{"compound": "transition state of the gas-phase protolysis InCp + PH3 → In(PH2) + CpH", "system": "singlet path", "method": "ωB97X-D3(BJ)", "In-C distance (breaking bond) [Å]": 2.98, "In-C Mayer bond order (breaking bond)": 0.45, "H-P distance (breaking bond) [Å]": 1.71, "H-P Mayer bond order (breaking bond)": 0.47, "In-P distance (forming bond) [Å]": 2.64, "In-P Mayer bond order (forming bond)": 0.66}